A two-dimensional structure of rhombohedral BiSbTe3 (space group #160) (thickness of 2 layers) was studied in PBE+D3(BJ), where its cleavage energy equals 0.47 J/m2. Within DFT-PBEsol, a (100)-oriented surface of ThCr2Si2-type BaNi2As2 (d_slab = 12.2 Å) is found to have a surface energy of 0.83 J/m2.